Calculated properties

Within DFT-r2SCAN, an O atom (bonded to 1 In, 2 Ga and 1 Zn; to 1 In and 2 Ga without the defect; 3.56 Å from the defect) at an O vacancy (charge 0; the missing O was bonded to 3 In and 1 Zn; nearest metals In at 1.7 Å, Zn at 1.7 Å, In at 2.3 Å, In at 2.6 Å and Ga at 3.6 Å) in amorphous InGaZnO4 (remark: not checked against measurements; a learned potential made the glass; with the core hole its sign may differ) is found to have an initial-state O 1s binding-energy shift (relative to its element's mean in the defect-free film) of -0.26 eV and an initial-state O 1s binding-energy shift (relative to the same atom without the defect) of -0.30 eV.